In3Ga2Sn4 (space group C2/c) by DFT-r2SCAN => volume 26 Å³/atom
Ba2Ga7Ge (space group P-4m2) by DFT-r2SCAN => volume 23 Å³/atom
Y3CrO6 (space group R-3) by r2SCAN+U => volume 13 Å³/atom
Cr5Si3B (space group P63/mcm) by DFT-r2SCAN => volume 11 Å³/atom
Pd12CuGa3 (space group P4/mmm) by DFT-r2SCAN => volume 15 Å³/atom
Ag2PbNpBr8 (space group P-1) by r2SCAN+U => volume 34 Å³/atom
Fe7Ge3 (space group C2/m) by DFT-r2SCAN => volume 13 Å³/atom
Sr2InVO6 (space group Fm-3m) by DFT-r2SCAN => volume 13 Å³/atom